DFT results

ScVIr6 (P4/mmm); RPA@r²SCAN; energy of mixing ΔE_mix (reference states: VIr3 and ScIr3, both in space group Pm-3m) -17.98 meV/atom